[LDA] Ag2CuIn4(001) surface (C2/m), 5.4 Å thick layer (remark: doubtful: it includes the strain energy of another functional's geometry): surface energy γ = 0.80 J/m²
[PET-OMat-S (machine-learned potential)] Ca3SbBr3 (Pm-3m), neutral point defect Va_Ca, 28-atom simulation cell, with respect to the elemental phases: defect formation enthalpy ΔHf = 4.02 eV
[PBEsol] Y2C, (11-20) slab, ~7 Å thick, outermost Y replaced by Sc: workfunction = 2.87 eV
[HSE06] RbScO2, (110) slab, thickness: approx. 10 Å, indexing: ordered cell, substitution: K for outermost Rb: electron affinity (EA) = 1.32 eV
[HSE12s] Ru2CuAl3 (Pmma): theoretical band-gap energy = 0.00 eV
[HSE06] CaRh2GaGe (I4mm): density of states within about 0.4 eV of the Fermi energy = 0.319 states/eV per atom
[HSE06] Cs2IrCl4Br2(100) surface (I4/mmm), 3.7 Å thick layer (remark: doubtful: the cells may be in different spin or electronic states, so their differences needn't come from the stated change): ionization potential = 6.94 eV
[PBEsol] Fe2Pd8Sb (C2/m): density of states within about 0.4 eV of the Fermi energy = 0.727 states/eV per atom, spin polarization around the Fermi energy = -45.36 %, largest local spin magnetic moment μ_spin = 3.221 μB
[PBEsol] Pd6ZnIn5 (C2/m) (remark: doubtful: it relaxed to a cell whose proportions differ from the given one's by over 8%): lowest ω_opt(Γ) (< 0 if imaginary) = 34.79 1/cm
[r2SCAN-L] Ga4Se3S (C2/m), freestanding sheet, 1-layer slab (remark: doubtful: it includes the strain energy of another functional's geometry): E_f = -0.67 eV atom⁻¹
[SOGGA] CaCoF5 (C2/c), neutral point defect Va_F (site 3 of 3), 28-atom simulation cell, with respect to the elemental phases (remark: not the ground state; doubtful: it includes the strain energy of another functional's geometry): defect formation enthalpy ΔHf = 2.43 eV
[PBEsol] Al5As4Sb (Cm), point defect Si_As (site 2 of 4), 1-in-20 replacement: substitution energy E_sub = 1.83 eV
[r2SCAN] NaLuPd6O8 (Pm-3), neutral point defect Na_Pd, supercell of 32 atoms: mean outward relaxation of the nearest neighbours around the defect = 0.105 Å, greatest distance moved by any host atom = 0.108 Å
[r2SCAN+SOC] NbMo2Se4Te2, neutral Mo vacancy (next to 6 Se) in a sheet, 27-atom cell, from the pure elements (remark: doubtful: it includes the strain energy of another functional's geometry): defect formation enthalpy ΔHf = 4.73 eV
[r2SCAN+D3(BJ)] SrYAuSe3(010) surface (P2_1/m), 8.2 Å thick layer: electron affinity (EA) = 3.60 eV
[HSE06] SrBeF4 (P2_1/c), point defect Cu_Be, 1-in-8 replacement: substitution energy E_sub = 5.72 eV
[HSE06] Mg6Ga2N (Fm-3m) (remark: doubtful: it includes the strain energy of another functional's geometry): E_f = -0.25 eV atom⁻¹
[HSE06] Al6P2As3Sb (P3m1), point defect Sn_As (site 3 of 3), 1-in-9 replacement: substitution energy E_sub = 2.64 eV
[vdW-DF2] HfCoSi (Pnma): density of states within about 0.4 eV of the Fermi energy = 0.745 states/eV per atom
[PBEsol] ScAlO3 perovskite (Pnma), Er substituting for Sc, 1 in 8: substitution energy E_sub = 0.53 eV
[r2SCAN+SOC] SrPtAl3 (Fmm2): density of states within about 0.4 eV of the Fermi energy = 0.434 states/eV per atom
[rev-vdW-DF2] Na2HfI6 (R-3), freestanding sheet, 3-layer slab: ionization potential = 6.57 eV
[HSE06] Ca2Nb2O7(110) surface (C2/m), 10.9 Å thick layer: surface energy γ = 0.69 J/m²
[HSE06] KLi2Sb (Pmmn): electron band mass = 0.27 m₀